Computed values

Task: estimate the TASK result for NaLuS2 (sodium lutetium sulfide) in R-3m (+1.5% uniaxial strain parallel to [1-100]).
Answer: computed band gap 3.56 eV

Q: What does rVV10 give for CuO (copper oxide) in P4/nmm?
A: The computed band gap is 0.00 eV.

Task: estimate the HSE06 result for BiGaO3 (bismuth gallium oxide) in R-3c.
Answer: computed band gap 3.46 eV

Q: What does HSE06 give for CdSnSe2 (cadmium tin selenide) in P4mm (in the unit cell of CdSnS2)?
A: The computed band gap is 0.00 eV.

Task: estimate the HSE06 result for 1T-HfSe2 in P-3m1.
Answer: computed band gap 0.92 eV
When it is measured, the band gap is 1.1 eV.

Q: What does LDA give for In3GaAl2Sb6 (indium gallium aluminum antimonide) in Cm (+2.4% uniaxial strain parallel to [100])?
A: The computed band gap is 0.00 eV.

Task: estimate the AM05 result for intermetallic ThRu2Pb2 in I4/mmm.
Answer: computed band gap 0.00 eV

Task: estimate the PBE+D3 result for intermetallic AuZn2Ga2 in Ccc2 ((010) biaxial strain, ε = -0.5%).
Answer: computed band gap 0.00 eV

Task: estimate the PBEsol result for Hf2CdP2 (hafnium cadmium phosphide) in P4mm (at a pressure of 10 GPa).
Answer: computed band gap 0.00 eV

Task: estimate the PBE0@PBE result for a sheet of As2Se3 (+2.4% uniaxial strain in its plane, at right angles to a shortest lattice vector).
Answer: computed band gap 1.80 eV

Task: estimate the PBE0@PBE result for AlInGa4As6 (aluminum indium gallium arsenide) in Cm ((001) biaxial strain, ε = +3.6%) (remark: doubtful: a single step from semilocal orbitals may not be sound here).
Answer: computed band gap 0.63 eV

Task: estimate the PBE+D3(BJ) result for AlBNAs in P-6m2 ((0001) biaxial strain, ε = +1%).
Answer: computed band gap 0.53 eV